Simulation summary

Compound & Symmetry & Functional & Result \\
\hline
potassium dithorium phosphate & C2/c & r2SCAN & electron effective mass m* 29.00 m_0 \\
Ca2Pd3AgSb4 & P-4m2 & r2SCAN & formation energy from the elements -0.67 eV/atom \\